We ran SevenNet-l3i5+D3(BJ) (machine-learned potential) on AgBiO2 (P21/m) and found that its formation energy is -0.8 eV per atom.
When the Ni-Cd compound Ni3Cd4 (C2/m, no. 12) is calculated with GGA-PBE, the formation energy is 0.1 eV per atom.
We ran GGA-PBEsol on cubic Laves phase Co2Y (Fd-3m, no. 227) and found that its formation energy is -0.2 eV per atom.
We ran SevenNet-0 (machine-learned potential) on Al2As6Ga5Sb (R3m, no. 160) and found that its formation energy is -0.3 eV per atom.
When TaTiN2 (P-6) is calculated with GGA-PBEsol, the formation energy is -1.5 eV per atom.
We ran MACE-MPA-0 (machine-learned potential) on AsBa2NbO6 (P4/mmm, no. 123) and found that its formation energy is -2.5 eV per atom.
We ran DFT-LDA on the barium lead tin oxide BaPbSn2O6 (P4/mmm, no. 123) (remark: doubtful: it includes the strain energy of another functional's geometry) and found that its formation energy is -2.1 eV per atom.
When the cadmium zinc oxide CdZnO2 (R-3m, no. 166) is calculated with DFT-LDA, the formation energy is -1.3 eV per atom.
We ran GGA-PBEsol on Ga5AsSb4 (I-4) and found that its formation energy is -0.2 eV per atom.
When Sn2GeSiO8 (Cmm2) is calculated with DFT-LDA, the formation energy is -2.3 eV per atom.
We ran GGA-PBEsol on the barium hafnium titanium oxide Ba3HfTi2O9 (Pmm2, no. 25) (remark: doubtful: it includes the strain energy of another functional's geometry) and found that its formation energy is -3.5 eV per atom.
We ran PBE+D3 on thallium(III) arsenate (I-4, no. 82) (remark: doubtful: it includes the strain energy of another functional's geometry) and found that its formation energy is -0.9 eV per atom.